compound; symmetry; system; theory; atomic volume [Å3/atom]
Sc4AsSb2Bi; P2/m; -2.4% biaxial strain in the (001) plane; hybrid DFT (HSE06); 23.8